DFT results

Calculations on the band of the bend of GeH bonded to two Ge (one mode per cell) at the reacting site after the step GeH3* → GeH* + H2(g) (at two bonded surface atoms (Ge-GeH3 and Ge-H)) on Si(110) surface with all other sites capped by H (in-plane cell area of 1.3 nm²) with rev-vdW-DF2 (remark: the product may have lower forms) yield a vibrational frequency in the harmonic approximation of 533 cm⁻¹.